DFT-LDA gives layered hexagonal (held flat) AlN with In on 8.33% of the cation sites, with the dopants confined to every second basal plane (stress-free, Al44In4N48 cell) (remark: not checked against measurements) an a of 3.309 Å and a cell length c of 4.201 Å.